{"compound": "MnNbAs2", "system": "(10-10) surface slab, with a thickness of about 9 Å", "method": "DFT-PBE", "density of states within about 0.2 eV of the Fermi energy [states/eV per atom]": 0.734, "electron spin polarization in an energy window around EF [%]": -31.72, "largest single-site spin moment (m_max) [μB]": 3.321}
{"compound": "WMo2", "space_group": "P-3m1, No. 164", "system": "Zr substituting for W (Zr(W)), with 16.7% zirconium", "method": "DFT (r2SCAN)", "density of states within about 0.4 eV of the Fermi energy [states/eV per atom]": 0.496}